Computed values

1. wurtzite AlSb, (10-10) facet, 15.1 Å thick film: PET-OMat-S (machine-learned potential) surface energy 0.48 J/m²
2. orthorhombic PtSi, (010) facet, 5.5 Å thick film: r²SCAN+rVV10 (remark: doubtful: it includes the strain energy of another functional's geometry) surface energy 1.79 J/m²
3. Fe (Fm-3m), (001) surface, 3.4 Å film: GGA-PBE (remark: doubtful: it includes the strain energy of another functional's geometry) surface energy 3.46 J/m² [lab value: Fe (phase not stated): mean surface energy 1.95 J/m² (crystal-vapour)]
4. Si3CGe2 (P3m1), (11-20) facet, 3.6 Å thick film: GGA-PBE (remark: doubtful: it includes the strain energy of another functional's geometry) surface energy 0.49 J/m²
5. chalcopyrite GaCuSe2, (110) facet, 5.9 Å thick film: DFT-LDA (remark: doubtful: it includes the strain energy of another functional's geometry) surface energy 0.60 J/m²
6. Hg2SeTe (R3m), (11-20) surface, 9.1 Å film: GGA-PBEsol (remark: doubtful: it includes the strain energy of another functional's geometry) surface energy 0.16 J/m²
7. LaAlH6 (R-3m), (11-20) surface, 6.4 Å film: r²SCAN (remark: doubtful: it includes the strain energy of another functional's geometry) surface energy 0.50 J/m²
8. Ta2W3 (Fmmm), (010) surface, 9.1 Å film: GGA-PBE (remark: doubtful: it includes the strain energy of another functional's geometry) surface energy 2.81 J/m²
9. NbTiCN (P4/mmm), (110) facet, 6.6 Å thick film: PET-MAD-S 1.6 (machine-learned potential) surface energy 1.39 J/m²
10. Zr2TaC3 (P-3m1), (10-10) surface, 5.6 Å film: DFT-LDA (remark: doubtful: it includes the strain energy of another functional's geometry) surface energy 3.64 J/m²
11. Al2GaInN4 (P3m1), (11-20) facet, 8.1 Å thick film: GGA-PBE (remark: doubtful: it includes the strain energy of another functional's geometry) surface energy 1.51 J/m²
12. beta-FeB (Pnma), (001) surface, 9.9 Å film: PET-OMat-S (machine-learned potential) surface energy 2.84 J/m²
13. GaInSb2 (P3m1), (11-20) facet, 8.9 Å thick film: PW91 (remark: doubtful: it includes the strain energy of another functional's geometry) surface energy 0.31 J/m²
14. Cd2SeS (Pmn21), (100) surface, 6.4 Å film: revTPSS (remark: doubtful: it includes the strain energy of another functional's geometry) surface energy 0.34 J/m²
15. L12 AuCu3 (Pm-3m), (111) surface, 8.7 Å film: GGA-PBE surface energy 1.09 J/m²
16. AlGa2InSb4 (R3m), (11-20) facet, 11.0 Å thick film: PBE+D3(BJ) (remark: doubtful: it includes the strain energy of another functional's geometry) surface energy 0.63 J/m²
17. rock-salt NaCl (Fm-3m), (110) facet, 4.0 Å thick film: GGA-PBEsol surface energy 0.31 J/m² [lab value: NaCl (Fm-3m): surface energy 0.3 J/m² (experimental)]
18. Zn3S2Se (P3m1), (11-20) facet, 5.8 Å thick film: DFT-LDA (remark: doubtful: it includes the strain energy of another functional's geometry) surface energy 0.62 J/m²
19. PtMo (Pmma), (001) facet, 4.9 Å thick film: MEAM (force field) surface energy 2.24 J/m²
20. GaInN2 (Cm), (010) facet, 6.7 Å thick film: GGA-PBEsol surface energy 1.50 J/m²
21. InSc2Y2N5 (I4mm), (110) facet, 7.0 Å thick film: MACE-MPA-0+D3(BJ) (machine-learned potential) surface energy 1.38 J/m²
22. hexagonal MoP, (11-20) facet, 14.6 Å thick film: PET-OMAD-S (machine-learned potential) surface energy 2.53 J/m²
23. Ni3Pd2PtSi3 (Amm2), (010) facet, 10.5 Å thick film: MACE-MPA-0 (machine-learned potential) surface energy 1.66 J/m²
24. Mo4W3 (C2/m), (001) facet, 5.2 Å thick film: PET-MAD-S 1.6 (machine-learned potential) surface energy 3.46 J/m²
25. Ta2HfV2C5 (Imm2), (010) facet, 8.8 Å thick film: MACE-MPA-0 (machine-learned potential) surface energy 1.78 J/m²
26. LuCsS2 (P63/mmc), (11-20) facet, 7.9 Å thick film: PBEsol+D3 (remark: doubtful: it includes the strain energy of another functional's geometry) surface energy 0.77 J/m²
27. CoFeB2 (Pmn21), (100) facet, 7.5 Å thick film: PET-OMat-S (machine-learned potential) surface energy 2.97 J/m²
28. chalcopyrite SnBeP2, (110) facet, 3.8 Å thick film: r²SCAN+D3(BJ) surface energy 0.96 J/m²
29. CoNi2Al3 (Cmmm), (010) surface, 6.1 Å film: PET-OMat-S (machine-learned potential) surface energy 1.55 J/m²
30. Al2Ga3Sb5 (R3m), (11-20) facet, 6.6 Å thick film: PET-MAD-S 1.6 (machine-learned potential) surface energy 0.63 J/m²
31. MoN (P63/mmc), (10-10) facet, 12.3 Å thick film: r²SCAN (remark: doubtful: it includes the strain energy of another functional's geometry) surface energy 2.23 J/m²
32. B2NP (R3m), (11-20) facet, 7.2 Å thick film: GGA-PBEsol surface energy 0.72 J/m²